Simulation summary

Co(acac)2 adsorbed on Si-terminated CoSi2(111) precovered with 5.4 Cl per nm², 1.49 nm² cell, acac: acetylacetonate
functional: r2SCAN+rVV10//rev-vdW-DF2
remark: the same calculation in rev-vdW-DF2 missed its lab check on clean surfaces; may be bound too weakly, as this method favours another spin; it binds differently on the clean surface
ΔΔE_ads vs. clean surface (positive = weaker binding): 0.32 eV

Au diffusion in bulk fcc Rh
functional: DFT-r2SCAN
remark: this method missed its lab check
activation enthalpy of diffusion, including any defect formation enthalpy: 3.44 eV

W (Im-3m), ordered alloy with As on 1 of 16 W sites, neutral W15As cell of symmetry Pm-3m
functional: DFT-PBEsol
mean a-axis lattice parameter in terms of the host cell: 3.148 angstrom

amorphous In-Ga-Zn oxide (In:Ga:Zn = 2:1:1), O atom (bonded to 3 In and 1 Ga at 1.88 to 2.23 Å), defect-free, quenched sample 8
functional: HSE06 on r2SCAN geometries
remark: such values missed their lab check; a learned potential made the glass
C_Q (e²qQ/h) of ¹⁷O: 1.55 MHz

amorphous In-Ga-Zn oxide (In:Ga:Zn = 1:3:6), O atom (bonded to 2 Ga and 1 Zn; 3.71 Å from the defect) at interstitial H (charge +1; as a hydroxyl; nearest metals Ga at 2.4 Å, Zn at 2.6 Å, Zn at 2.6 Å, Ga at 2.8 Å and Zn at 3.1 Å)
functional: LAK on r2SCAN geometries
remark: such values missed their lab check; a learned potential made the glass
C_Q (e²qQ/h) of ¹⁷O: 4.16 MHz

W2C (P-31m), vacancy-mediated hafnium diffusion, substitutional on the W site, paired with V_W
functional: RPBE on r2SCAN geometries
remark: not checked against measurements; activation energies built on it missed their lab check
migration barrier within the (001) plane: 3.04 eV
upper bound on the migration barrier for three-dimensional diffusion: 3.19 eV
highest transition-state energy among the impurity hops, referenced to the ground-state impurity–vacancy complex: 2.78 eV

the aqueous cleavage of the Si-C bond of SiF3-CH2Cl (a cluster model of a low-k film, as made or after a plasma) by HF2⁻, 3 further explicit waters, etchant at 1 mol/L, associative path
functional: ωB97M-V/C-PCM//B3LYP-D4
remark: this method missed its lab check
ΔG‡(25 °C, largest rise from reactants or any earlier minimum): 85.7 kJ mol⁻¹
per-bond log10 TST rate (rate in s⁻¹) for 1 M etchant at T = 25 °C: -2.2

amorphous In-Zn-O with In:Zn = 2:1, O atom (bonded to 3 In; to 2 In and 1 Zn without the defect; 1.90 Å from the defect) at an O vacancy (charge +2; the missing O was bonded to 3 In; nearest metals In at 2.0 Å, In at 2.0 Å, In at 2.2 Å, In at 3.4 Å and In at 3.4 Å)
functional: HSE06 on r2SCAN geometries
remark: such values missed their lab check; a learned potential made the glass
C_Q (e²qQ/h) of ¹⁷O: 6.30 MHz